Calculated properties

- Sc5InN6 in P2/m, monoclinic: GGA-PBEsol hole effective mass m_h* harmonically averaged over directions 0.417 m₀